First-principles data

r2SCAN+rVV10 on rescaled rev-vdW-DF2 geometries run on S at one N site 4.3 Å deep in the TiN(100) slab (remark: the same calculation in rev-vdW-DF2 missed its lab check on pure metals) finished: substitution energy (S taken from gaseous H2S minus H2, N returned to gaseous NH3 minus 3/2 H2) = 2.74 eV
r2SCAN+rVV10 run on Hf0.5Zr0.5O2:Ho (12.5 cat%) in the monoclinic P21/c phase with compensating V_O on 3.12% of sites, fully relaxed, single Hf14Zr14Ho4O62 SQS finished: Ho effective coordination number = 6.6, mean Ho bond length = 2.277 Å, Hf effective coordination number = 6.5, mean Hf bond length = 2.119 Å, Zr effective coordination number = 6.6, mean Zr bond length = 2.137 Å
LAK on r2SCAN geometries run on AlN (hexagonal, P63mc) with 2.78% Sn occupancy on the Al site (1.3×10²¹ cm⁻³), neutral dopants in a periodic supercell, undoped r2SCAN lattice parameters, without SOC (remark: not checked against measurements) finished: mean energy of the majority-spin Sn p level in the conduction band (above the valence band edge) = 5.70 eV, bottom of the majority-spin Sn p level in the conduction band (above the valence band edge) = 5.50 eV, top of the majority-spin Sn p level in the conduction band (above the valence band edge) = 5.88 eV, filling of the majority-spin Sn p level in the conduction band = 0.0 %, share on Sn of the majority-spin Sn p level in the conduction band = 37 %
r2SCAN run on amorphous InGaZnO_x (In/Ga/Zn molar ratio 1/4/1), O atom (bonded to 1 In and 2 Ga; 3.93 Å from the defect) at interstitial H (charge +1; as a hydroxyl; nearest metals Ga at 2.3 Å, Zn at 2.4 Å, Zn at 2.4 Å, Ga at 2.7 Å and Ga at 3.0 Å) (remark: such values missed their lab check; a learned potential made the glass) finished: C_Q(¹⁷O) = 4.83 MHz, η (EFG) = 0.60
r2SCAN run on amorphous indium zinc oxide with an atomic In:Zn ratio of 1:5, O atom (bonded to 1 In and 2 Zn; 3.75 Å from the defect) at an O vacancy (charge +2; the missing O was bonded to 4 Zn; nearest metals Zn at 2.0 Å, Zn at 2.1 Å, Zn at 2.3 Å, Zn at 2.5 Å and Zn at 3.3 Å) (remark: such values missed their lab check; a learned potential made the glass; includes a lasting rearrangement of the glass) finished: C_Q(¹⁷O) = 4.26 MHz, η (EFG) = 0.84
PBEsol on HSE06 geometries run on monoclinic ZrO2 (space group P2_1/c), Ti_Zr center, charge -1, spin 1/2, about C1 symmetry, nucleus: Zr with 7 O at 2.08 to 2.27 Å, 3.45 Å from the atom with the most spin (remark: hardly checked against measurements for such a metal; the isotropic part lacks core polarization) finished: ⁹¹Zr anisotropic hyperfine coupling constant b (A∥ = a + 2b) = 0.31 MHz
RPBE//r2SCAN+rVV10 run on β-Si3N4(10-10) with 4.5 NH2 and 4.5 NH per nm², after replacing 4.5 NH2 per nm² by Br, reaction NH2(surface) + HBr(g) → Br(surface) + NH3(g), 1.32 nm² cell (remark: not checked against measurements) finished: cumulative average reaction energy up to this coverage, starting from zero = -0.01 eV, mean differential reaction energy over the coverage step from 3.0 per nm² to this coverage = 0.11 eV
ωB97M-V/SMD//B3LYP-D4 run on the second transition state in the aqueous cleavage of the Si-O bond of SiF3-OSi(OH)3 (a cluster model of SiO2) by H3PO4, 1 further explicit water, etchant at 1 mol/L, associative path; at this point: Si-O forms finished: Wiberg bond order (WBO) of the silicon–oxygen bond to the leaving group = 0.62, IAO net charge q(Si) of the central atom = 2.00 e, IAO-derived partial atomic charge on the O being displaced = -1.03 e, WBI of the forming Si–O bond = 0.15
HSE06 on r2SCAN geometries run on amorphous indium gallium oxide with an atomic In:Ga ratio of 3:1, In atom (bonded to 5 O; 2.92 Å from the defect) at interstitial H (charge -1; as a hydroxyl; nearest metals In at 2.3 Å, In at 2.4 Å, In at 2.7 Å, In at 2.9 Å and In at 2.9 Å) (remark: such values missed their lab check, which had only other elements; a learned potential made the glass; metals trap two of the electrons, and in HSE06 such forms are almost never as stable as charge +1) finished: nuclear quadrupole interaction constant C_Q(¹¹⁵In) = 211 MHz
DD-PBE0 on HSE06 geometries run on sinoite (Si2N2O), (Al_Si + B_Si) complex, charge 0, spin 1, about C1 symmetry, nucleus: Si with 1 O at 1.62 Å and 3 N at 1.66 to 1.82 Å, 3.23 Å from the atom with the most spin (remark: the isotropic part lacks core polarization) finished: ²⁹Si a_iso = 13.7 MHz, axial spin-dipolar term b of the ²⁹Si A-tensor (A∥ = a_iso + 2b) = -0.35 MHz
rev-vdW-DF2//r2SCAN+rVV10 run on (NH2 + H)/Si(100)-(2×1) (one pair on each dimer, every NH2 on the same side of the row), etch step (*Si)2(*SiH)Si(NH2) + HBr(g) → (*Si)2SiBr(NH2) + *SiH2 (HBr breaking the Si-Si dimer bond), 1.18 nm² supercell (remark: not checked against measurements; a proton is already shared or passed in the adsorbed state) finished: pre-reaction adsorption energy (negative = favorable) = -1.06 eV
ωB97X-D3(BJ) run on gas-phase oxidative-addition TS for Ru(C6H6) + PH3 → RuH(C6H6)(PH2), along the singlet reaction coordinate finished: imaginary frequency magnitude = 176 1/cm, sum of Hirshfeld atomic charges Σq over the fragment from reactant 1 = 0.03 e
ωB97M-V//ωB97X-D3(BJ) run on Ta(CH3)3Cl2 + CH3C(O)OH → Ta(CH3C(O)O)(CH3)3Cl + HCl (protonolysis, gas phase) (remark: this method missed its lab check on activation energies; the saddle lies below the separated products) finished: enthalpy of activation at 298 K (singlet pathway, from separated reactants) = -8.7 kJ mol⁻¹
TASK on r2SCAN geometries run on Pb-doped ZnO (P63mc, 1.39% of Zn sites substituted, 5.9×10²⁰ cm⁻³), neutral dopants in a periodic supercell, undoped r2SCAN lattice parameters, without SOC (remark: not checked against measurements; one dopant per cell can't show mixed charge states) finished: number of free charge carriers in the host bands per impurity atom = 0.00
RPBE on rescaled PBEsol geometries run on Ni(132) surface (space group Fm-3m), non-reconstructed, misoriented from the (111) plane (remark: not checked against measurements) finished: work function φ = 4.39 eV; vs experiment: Ni (Fm-3m): work function = 4.9 eV (photoelectric)
RPBE ΔSCF on r2SCAN+rVV10 geometries run on bare Pd(111), O atom (bonded to C, and to Pd of the surface) of intact adsorbed Mo(CO)6, coverage 0.95 per nm² (remark: its lab check passed, but had no case like this; at best metastable, as a reacted form is lower) finished: BE(O 1s) relative to the Fermi edge with single-line experimental calibration = 530.74 eV
r2SCAN run on monoclinic HfO2 (space group P2_1/c), (Ba_Hf + W_Hf) complex, lowest formation energy configuration for each q (remark: its two charges lie on unlike sites or axes; not checked against measurements) finished: transition level ε(-/2-) measured from the VBM = 3.32 eV, pressure coefficient of ε(-1/-2) − EV = -1 meV/GPa, pressure coefficient of the depth of the (-1/-2) charge transition level below the conduction band edge = 7 meV/GPa
r2SCAN-D4/SMD//B3LYP-D4 run on the aqueous oxidation of the Si-H bond of Si(SiH3)F2-H (a cluster model of silicon) by H2O2 with HF, 3 further explicit waters, etchant at 1 mol/L, its parts already together, multistep oxidation (remark: this method missed its lab check; in ωB97M-V/SMD it lies below a neighboring minimum, so is no barrier from that side) finished: relative Gibbs energy of TS1 (Si-O bond forming and H transfer, 25 °C, separated reactants taken as zero) = 23.1 kJ mol⁻¹
RPBE//rev-vdW-DF2 run on Rh(hfac)(CO)2 adsorbed on Rh(211) precovered with 5.6 CO per nm², 1.78 nm² cell, hfac: hexafluoroacetylacetonate (remark: the same calculation in rev-vdW-DF2 missed its lab check on clean surfaces; it binds differently on the clean surface) finished: coverage-induced change in adsorption energy from the clean surface (positive if weaker) = 2.76 eV
HSE06 run on zinc-blende GaP (space group F-43m), O on P's site next to Te on P's site, charge +1, spin 1/2, about C1 symmetry, nucleus: P with 4 Ga at 2.32 to 2.37 Å, 2.37 Å from the atom with the most spin (remark: this charge is never the stable one; the isotropic part lacks core polarization) finished: isotropic ³¹P hyperfine coupling constant = 81.2 MHz, ³¹P anisotropic hyperfine coupling constant b (A∥ = a + 2b) = 14.6 MHz
optB88-vdW//rev-vdW-DF2 run on the reaction Ir(cyclo[CCH2CH2CHCHCH2CH2CH])* → Ir* + cyclo[CCH2CH2CHCHCH2CH2CH]* on Ir(111) precovered with 3.9 N per nm², 1.03 nm² cell (remark: the same calculation in rev-vdW-DF2 missed its lab check on clean surfaces' barriers; the layer rearranges into a higher form than its reference, and a lower one may exist; a lower path may have been missed; DFT didn't follow the whole path; the saddle is mainly another motion than the bond's breaking) finished: Ea,rev (from separately adsorbed products) = 1.42 eV
CCSD(T)//ωB97X-D3(BJ) run on gas-phase dissociative electron attachment e⁻ + C5Me5H → C5Me5 + H⁻, parent molecule: pentamethylcyclopentadiene (remark: not checked against measurements) finished: 0 K thermochemical limit for the reaction = 2.66 eV
r2SCAN run on zinc blende AlAs (space group F-43m), V_Al center, spin state with total moment 1 μB for defect charge -2 and 0 μB for defect charge -3 (remark: the carrier changes its orbital on the way; such barriers missed their lab check, and real ones can be far lower) finished: electron capture barrier Eb (classical, CCD, initial charge state q = -2) = 0.08 eV
HSE06 run on N on C's site near the interface of nitrided SiO2 on the polar faces of 4H-SiC, interface 1 of nitrided SiO2 on Si-face 4H-SiC (0001), 1.4 Å into the 4H-SiC (remark: one site in one model; shallow levels aren't counted) finished: stable charge state q at EF = EV (4H-SiC) = 1 e, stable charge q for a Fermi energy at the 4H-SiC conduction-band edge = -1 e